formula  system  method  remark  ⁶⁷Zn quadrupolar coupling constant C_Q [MHz]
InGaZnO$_4$ with an amorphous structure  Zn atom (bonded to 4 O at 1.91 to 2.11 Å), defect-free, melt-quenched sample 5  LAK on r²SCAN geometries  such values missed their lab check; a learned potential made the glass  24.5